Simulation summary

Nb3W6Ta2Mo in Immm, at 1.5 GPa by HSE06 -> calculated band gap 0.00 eV
Hg2SSe in I41/amd by HSE06 -> calculated band gap 0.00 eV
Ba5Sb2OSe in P4/mmm, on the lattice of Ba5Bi2OSe by HSE06 -> calculated band gap 1.20 eV
MnCo5P in P4/mmm by WC -> calculated band gap 0.00 eV
RbLiPtF6 in P-31c by HSEsol+SOC -> calculated band gap 4.74 eV
CaPdNiGa2 in I-4m2, at 2.5 GPa by BLYP -> calculated band gap 0.00 eV
MgSc4InC2 in P-6m2 by PBEsol -> calculated band gap 0.00 eV
MgMn3SeSTe2 in Cm, on the lattice of MgCd3SeSTe2 by HSE06 -> calculated band gap 1.69 eV